Relaxed structures from a DFT study of cyclo[CH2CH2CH2CH2CH2] adsorbed on Si/Ti-terminated Ti5Si3(0001)

They can include metastable forms and reference structures, such as a clean host or a free molecule. Learned potentials proposed many of the starting structures, and made any amorphous part.

A slab (C5H10Si36Ti54, net moment 0.7 μB), relaxed in rev-vdW-DF2 with the first 48 atoms held:
105
Lattice="12.894 0 0 -6.447 11.1665 0 0 0 27.5" pbc="T T F"
Si 6.447 0.807 6
Si 2.525 1.458 6
Si 10.369 1.458 6
Ti 0 1.858 6
Ti 4.838 2.793 6
Ti 8.056 2.793 6
Si 0 4.529 6
Si 3.922 5.18 6
Si 8.972 5.18 6
Ti 6.447 5.58 6
Ti -1.609 6.515 6
Ti 1.609 6.515 6
Si 6.447 8.251 6
Si -2.525 8.902 6
Si 2.525 8.902 6
Ti 0 9.303 6
Ti -4.838 10.237 6
Ti 4.838 10.237 6
Ti 4.298 0 7.276
Ti 8.596 0 7.276
Ti -2.149 3.722 7.276
Ti 2.149 3.722 7.276
Ti -4.298 7.444 7.276
Ti 4.298 7.444 7.276
Ti 1.609 0.929 8.552
Ti 11.285 0.929 8.552
Ti 6.447 1.864 8.552
Si 3.922 2.264 8.552
Si 8.972 2.264 8.552
Si 0 2.915 8.552
Ti 4.838 4.651 8.552
Ti 8.056 4.651 8.552
Ti 0 5.586 8.552
Si -2.525 5.987 8.552
Si 2.525 5.987 8.552
Si 6.447 6.637 8.552
Ti -1.609 8.373 8.552
Ti 1.609 8.373 8.552
Ti 6.447 9.308 8.552
Si -3.922 9.709 8.552
Si 3.922 9.709 8.552
Si 0 10.36 8.552
Ti 4.298 0 9.829
Ti 8.596 0 9.829
Ti -2.149 3.722 9.829
Ti 2.149 3.722 9.829
Ti -4.298 7.444 9.829
Ti 4.298 7.444 9.829
Si 6.447 0.774 11.11
Si 2.564 1.48 11.112
Si 10.328 1.481 11.109
Ti 0 1.827 11.083
Ti 4.868 2.814 11.059
Ti 8.019 2.814 11.066
Si 0.001 4.497 11.085
Si 3.891 5.198 11.091
Si 9 5.197 11.102
Ti 6.445 5.549 11.059
Ti -1.579 6.531 11.084
Ti 1.58 6.532 11.083
Si 6.447 8.209 11.109
Si -2.551 8.916 11.084
Si 2.553 8.916 11.085
Ti 0.002 9.267 11.084
Ti -4.863 10.253 11.082
Ti 4.864 10.253 11.083
Ti -2.134 3.744 12.537
Ti 2.137 3.744 12.537
Ti -4.27 7.444 12.535
Ti 4.276 7.442 12.539
Ti -2.133 11.137 12.535
Ti 2.137 11.141 12.538
Ti 1.599 0.919 13.468
Ti 11.301 0.919 13.461
Ti 6.45 1.795 13.532
Ti 4.825 4.657 13.466
Ti 8.102 4.678 13.506
Ti 0.008 5.57 13.466
Ti -1.623 8.378 13.465
Ti 1.629 8.372 13.466
Ti 6.45 9.321 13.468
Si 3.919 2.256 13.578
Si 8.974 2.263 13.586
Si 6.451 6.641 13.591
Si 0.003 2.878 13.686
Si -2.479 6.009 13.694
Si 2.497 6.002 13.696
Si -3.951 9.724 13.686
Si 3.956 9.724 13.686
Si 0.003 10.3 13.695
H 6.507 3.679 14.48
H 6.837 1.529 15.65
C 6.409 3.721 15.636
H 8.414 4.838 15.621
H 5.477 4.295 15.825
C 6.305 2.312 16.256
C 7.631 4.413 16.298
H 5.267 1.989 16.391
H 9.029 2.788 16.632
H 7.278 5.285 16.869
C 8.27 3.346 17.203
C 7.106 2.42 17.566
H 7.43 1.439 17.939
H 8.764 3.789 18.078
H 6.47 2.881 18.339

A slab (C5H10Si36Ti54, net moment 1.8 μB), relaxed in rev-vdW-DF2 with the first 48 atoms held:
105
Lattice="12.894 0 0 -6.447 11.1665 0 0 0 27.5" pbc="T T F"
Si 6.447 0.807 6
Si 2.525 1.458 6
Si 10.369 1.458 6
Ti 0 1.858 6
Ti 4.838 2.793 6
Ti 8.056 2.793 6
Si 0 4.529 6
Si 3.922 5.18 6
Si 8.972 5.18 6
Ti 6.447 5.58 6
Ti -1.609 6.515 6
Ti 1.609 6.515 6
Si 6.447 8.251 6
Si -2.525 8.902 6
Si 2.525 8.902 6
Ti 0 9.303 6
Ti -4.838 10.237 6
Ti 4.838 10.237 6
Ti 4.298 0 7.276
Ti 8.596 0 7.276
Ti -2.149 3.722 7.276
Ti 2.149 3.722 7.276
Ti -4.298 7.444 7.276
Ti 4.298 7.444 7.276
Ti 1.609 0.929 8.552
Ti 11.285 0.929 8.552
Ti 6.447 1.864 8.552
Si 3.922 2.264 8.552
Si 8.972 2.264 8.552
Si 0 2.915 8.552
Ti 4.838 4.651 8.552
Ti 8.056 4.651 8.552
Ti 0 5.586 8.552
Si -2.525 5.987 8.552
Si 2.525 5.987 8.552
Si 6.447 6.637 8.552
Ti -1.609 8.373 8.552
Ti 1.609 8.373 8.552
Ti 6.447 9.308 8.552
Si -3.922 9.709 8.552
Si 3.922 9.709 8.552
Si 0 10.36 8.552
Ti 4.298 0 9.829
Ti 8.596 0 9.829
Ti -2.149 3.722 9.829
Ti 2.149 3.722 9.829
Ti -4.298 7.444 9.829
Ti 4.298 7.444 9.829
Si 6.447 0.773 11.088
Si 2.553 1.474 11.094
Si 10.332 1.48 11.102
Ti -0.002 1.828 11.087
Ti 4.859 2.806 11.07
Ti 8.021 2.813 11.068
Si 0.005 4.499 11.085
Si 3.891 5.198 11.086
Si 9.004 5.198 11.145
Ti 6.445 5.544 11.07
Ti -1.572 6.537 11.072
Ti 1.584 6.533 11.08
Si 6.448 8.211 11.101
Si -2.551 8.922 11.087
Si 2.554 8.918 11.086
Ti 0.002 9.273 11.082
Ti -4.865 10.252 11.085
Ti 4.866 10.254 11.083
Ti -2.12 3.73 12.534
Ti 2.146 3.725 12.538
Ti 4.287 7.449 12.536
Ti -4.282 7.462 12.537
Ti -2.144 11.165 12.539
Ti 2.147 11.15 12.535
Ti 6.455 1.881 13.448
Ti 4.853 4.65 13.443
Ti 1.631 0.941 13.473
Ti 11.281 0.935 13.469
Ti 0.015 5.563 13.466
Ti -1.621 8.402 13.467
Ti 1.625 8.382 13.466
Ti 6.452 9.303 13.47
Si 8.96 2.27 13.614
Ti 8.11 4.672 13.625
Si -2.463 6.027 13.638
Si 6.45 6.621 13.621
Si 3.958 2.286 13.662
Si 0.01 2.871 13.694
Si 2.5 6.005 13.675
Si -3.953 9.738 13.69
Si 3.961 9.73 13.683
Si 0.005 10.329 13.68
H 9.141 4.492 15.541
H 7.304 4.67 15.631
C 8.263 4.663 16.213
H 7.712 6.753 16.672
H -3.453 6.41 16.77
H 8.737 2.623 16.915
C 8.443 5.992 16.985
C 8.221 3.53 17.262
H 7.173 3.251 17.467
H 9.947 4.164 18.42
C 8.847 4.164 18.511
C 8.323 5.604 18.47
H 7.265 5.619 18.78
H 8.872 6.289 19.132
H 8.589 3.629 19.437

A slab (C5H10Si36Ti54, net moment 2.1 μB), relaxed in rev-vdW-DF2 with the first 48 atoms held:
105
Lattice="12.894 0 0 -6.447 11.1665 0 0 0 27.5" pbc="T T F"
Si 6.447 0.807 6
Si 2.525 1.458 6
Si 10.369 1.458 6
Ti 0 1.858 6
Ti 4.838 2.793 6
Ti 8.056 2.793 6
Si 0 4.529 6
Si 3.922 5.18 6
Si 8.972 5.18 6
Ti 6.447 5.58 6
Ti -1.609 6.515 6
Ti 1.609 6.515 6
Si 6.447 8.251 6
Si -2.525 8.902 6
Si 2.525 8.902 6
Ti 0 9.303 6
Ti -4.838 10.237 6
Ti 4.838 10.237 6
Ti 4.298 0 7.276
Ti 8.596 0 7.276
Ti -2.149 3.722 7.276
Ti 2.149 3.722 7.276
Ti -4.298 7.444 7.276
Ti 4.298 7.444 7.276
Ti 1.609 0.929 8.552
Ti 11.285 0.929 8.552
Ti 6.447 1.864 8.552
Si 3.922 2.264 8.552
Si 8.972 2.264 8.552
Si 0 2.915 8.552
Ti 4.838 4.651 8.552
Ti 8.056 4.651 8.552
Ti 0 5.586 8.552
Si -2.525 5.987 8.552
Si 2.525 5.987 8.552
Si 6.447 6.637 8.552
Ti -1.609 8.373 8.552
Ti 1.609 8.373 8.552
Ti 6.447 9.308 8.552
Si -3.922 9.709 8.552
Si 3.922 9.709 8.552
Si 0 10.36 8.552
Ti 4.298 0 9.829
Ti 8.596 0 9.829
Ti -2.149 3.722 9.829
Ti 2.149 3.722 9.829
Ti -4.298 7.444 9.829
Ti 4.298 7.444 9.829
Si 6.447 0.773 11.095
Si 2.559 1.477 11.1
Si 10.334 1.478 11.1
Ti 0 1.827 11.084
Ti 4.867 2.811 11.067
Ti 8.025 2.81 11.068
Si 0 4.497 11.089
Si 3.892 5.197 11.096
Si 9.001 5.197 11.096
Ti 6.446 5.546 11.07
Ti -1.581 6.532 11.084
Ti 1.581 6.532 11.085
Si 6.447 8.213 11.099
Si -2.554 8.919 11.09
Si 2.553 8.918 11.09
Ti 0 9.27 11.086
Ti -4.865 10.254 11.082
Ti 4.865 10.254 11.084
Ti -2.141 3.735 12.539
Ti 2.14 3.733 12.539
Ti -4.285 7.443 12.539
Ti 4.286 7.445 12.54
Ti -2.141 11.154 12.539
Ti 2.142 11.154 12.54
Ti 1.616 0.932 13.47
Ti 11.275 0.935 13.47
Ti 6.446 1.859 13.478
Ti 4.832 4.652 13.477
Ti 8.067 4.657 13.481
Ti 0.001 5.566 13.47
Ti -1.626 8.384 13.47
Ti 1.629 8.384 13.472
Ti 6.448 9.297 13.47
Si 3.938 2.274 13.631
Si 8.952 2.276 13.633
Si 6.447 6.612 13.639
Si -0.001 2.874 13.683
Si -2.486 6.009 13.688
Si 2.491 6.007 13.687
Si -3.957 9.728 13.679
Si 3.958 9.73 13.682
Si 0 10.319 13.691
H 6.349 2.332 15.835
H 8.098 4.653 15.764
H 5.186 4.304 15.858
H 8.553 2.447 16.772
H 6.415 6.15 16.772
C 6.365 2.759 16.864
C 5.589 4.101 16.876
C 7.962 4.575 16.872
C 7.814 3.102 17.257
H 8.834 5.077 17.313
C 6.614 5.184 17.26
H 5.914 1.992 17.508
H 4.713 4.085 17.539
H 7.944 3.003 18.348
H 6.598 5.351 18.35

A slab (C5H10Si36Ti54, net moment 1.6 μB), relaxed in rev-vdW-DF2 with the first 48 atoms held:
105
Lattice="12.894 0 0 -6.447 11.1665 0 0 0 27.5" pbc="T T F"
Si 6.447 0.807 6
Si 2.525 1.458 6
Si 10.369 1.458 6
Ti 0 1.858 6
Ti 4.838 2.793 6
Ti 8.056 2.793 6
Si 0 4.529 6
Si 3.922 5.18 6
Si 8.972 5.18 6
Ti 6.447 5.58 6
Ti -1.609 6.515 6
Ti 1.609 6.515 6
Si 6.447 8.251 6
Si -2.525 8.902 6
Si 2.525 8.902 6
Ti 0 9.303 6
Ti -4.838 10.237 6
Ti 4.838 10.237 6
Ti 4.298 0 7.276
Ti 8.596 0 7.276
Ti -2.149 3.722 7.276
Ti 2.149 3.722 7.276
Ti -4.298 7.444 7.276
Ti 4.298 7.444 7.276
Ti 1.609 0.929 8.552
Ti 11.285 0.929 8.552
Ti 6.447 1.864 8.552
Si 3.922 2.264 8.552
Si 8.972 2.264 8.552
Si 0 2.915 8.552
Ti 4.838 4.651 8.552
Ti 8.056 4.651 8.552
Ti 0 5.586 8.552
Si -2.525 5.987 8.552
Si 2.525 5.987 8.552
Si 6.447 6.637 8.552
Ti -1.609 8.373 8.552
Ti 1.609 8.373 8.552
Ti 6.447 9.308 8.552
Si -3.922 9.709 8.552
Si 3.922 9.709 8.552
Si 0 10.36 8.552
Ti 4.298 0 9.829
Ti 8.596 0 9.829
Ti -2.149 3.722 9.829
Ti 2.149 3.722 9.829
Ti -4.298 7.444 9.829
Ti 4.298 7.444 9.829
Si 6.447 0.773 11.087
Si 2.554 1.475 11.088
Si 10.338 1.476 11.086
Ti 0 1.833 11.07
Ti 4.865 2.806 11.082
Ti 8.028 2.806 11.08
Si 0 4.497 11.093
Si 3.892 5.192 11.087
Si 9.001 5.191 11.086
Ti 6.447 5.538 11.072
Ti -1.584 6.532 11.086
Ti 1.583 6.532 11.085
Si 6.447 8.215 11.144
Si -2.562 8.923 11.102
Si 2.56 8.922 11.101
Ti 0 9.27 11.083
Ti -4.872 10.258 11.068
Ti 4.868 10.258 11.069
Ti 4.31 0.01 12.536
Ti 8.587 0.007 12.536
Ti 2.153 3.718 12.539
Ti 10.742 3.722 12.538
Ti 4.292 7.422 12.537
Ti 8.603 7.417 12.534
Ti 1.6 0.914 13.447
Ti 11.293 0.916 13.443
Ti 6.447 1.846 13.466
Ti 4.809 4.647 13.467
Ti 8.083 4.65 13.466
Ti 0.001 5.561 13.472
Ti -1.616 8.374 13.47
Ti 1.616 8.372 13.47
Si 6.444 6.565 13.639
Ti 6.455 9.257 13.621
Si -3.933 9.716 13.617
Si 3.937 9.714 13.623
Si 3.951 2.276 13.68
Si 8.943 2.277 13.676
Si 0 2.873 13.664
Si -2.482 6 13.692
Si 2.485 5.999 13.689
Si 0.001 10.316 13.682
H 7.041 8.428 15.549
H 6.114 10.026 15.612
C 6.525 9.168 16.209
H 5.104 7.517 16.573
C 5.383 8.491 17.001
H 4.48 9.125 16.96
H -4.984 10.71 16.984
C -5.352 9.707 17.245
H -4.474 9.042 17.283
C 5.912 8.403 18.441
H 6.541 7.503 18.556
C 6.782 9.658 18.579
H 6.137 10.547 18.679
H 5.107 8.343 19.187
H -5.441 9.634 19.449

A slab (C5H10Si36Ti54, net moment 2.1 μB), relaxed in rev-vdW-DF2 with the first 48 atoms held:
105
Lattice="12.894 0 0 -6.447 11.1665 0 0 0 27.5" pbc="T T F"
Si 6.447 0.807 6
Si 2.525 1.458 6
Si 10.369 1.458 6
Ti 0 1.858 6
Ti 4.838 2.793 6
Ti 8.056 2.793 6
Si 0 4.529 6
Si 3.922 5.18 6
Si 8.972 5.18 6
Ti 6.447 5.58 6
Ti -1.609 6.515 6
Ti 1.609 6.515 6
Si 6.447 8.251 6
Si -2.525 8.902 6
Si 2.525 8.902 6
Ti 0 9.303 6
Ti -4.838 10.237 6
Ti 4.838 10.237 6
Ti 4.298 0 7.276
Ti 8.596 0 7.276
Ti -2.149 3.722 7.276
Ti 2.149 3.722 7.276
Ti -4.298 7.444 7.276
Ti 4.298 7.444 7.276
Ti 1.609 0.929 8.552
Ti 11.285 0.929 8.552
Ti 6.447 1.864 8.552
Si 3.922 2.264 8.552
Si 8.972 2.264 8.552
Si 0 2.915 8.552
Ti 4.838 4.651 8.552
Ti 8.056 4.651 8.552
Ti 0 5.586 8.552
Si -2.525 5.987 8.552
Si 2.525 5.987 8.552
Si 6.447 6.637 8.552
Ti -1.609 8.373 8.552
Ti 1.609 8.373 8.552
Ti 6.447 9.308 8.552
Si -3.922 9.709 8.552
Si 3.922 9.709 8.552
Si 0 10.36 8.552
Ti 4.298 0 9.829
Ti 8.596 0 9.829
Ti -2.149 3.722 9.829
Ti 2.149 3.722 9.829
Ti -4.298 7.444 9.829
Ti 4.298 7.444 9.829
Si 6.447 0.773 11.096
Si 2.559 1.477 11.1
Si 10.335 1.478 11.099
Ti 0 1.827 11.084
Ti 4.867 2.811 11.067
Ti 8.026 2.81 11.068
Si 0 4.497 11.089
Si 3.891 5.197 11.096
Si 9.001 5.197 11.096
Ti 6.446 5.546 11.069
Ti -1.581 6.532 11.084
Ti 1.581 6.532 11.084
Si 6.447 8.212 11.099
Si -2.554 8.919 11.09
Si 2.553 8.918 11.09
Ti 0 9.271 11.086
Ti -4.865 10.254 11.082
Ti 4.865 10.254 11.084
Ti -2.142 3.735 12.539
Ti 2.14 3.733 12.539
Ti -4.285 7.443 12.538
Ti 4.285 7.446 12.54
Ti -2.142 11.154 12.539
Ti 2.142 11.154 12.54
Ti 1.616 0.933 13.47
Ti 11.275 0.935 13.47
Ti 6.446 1.859 13.478
Ti 4.832 4.653 13.477
Ti 8.067 4.657 13.48
Ti 0.001 5.566 13.47
Ti -1.626 8.384 13.47
Ti 1.628 8.384 13.472
Ti 6.448 9.298 13.47
Si 3.938 2.274 13.632
Si 8.951 2.277 13.635
Si 6.447 6.613 13.637
Si -0.001 2.874 13.683
Si -2.487 6.009 13.687
Si 2.491 6.007 13.687
Si -3.957 9.728 13.68
Si 3.958 9.73 13.682
Si 0 10.319 13.69
H 5.208 4.337 15.848
H 8.104 4.688 15.763
H 6.351 2.354 15.851
H 8.559 2.483 16.774
H 6.422 6.186 16.771
C 6.372 2.793 16.874
C 5.597 4.136 16.873
C 7.969 4.61 16.871
C 7.822 3.139 17.26
H 8.841 5.114 17.31
C 6.621 5.22 17.259
H 5.921 2.036 17.529
H 4.714 4.126 17.526
H 6.604 5.386 18.349
H 7.957 3.042 18.351
